ZnAu₂Mn (space group Fm3̄m) by HSE06 → calculated energy gap 0.00 eV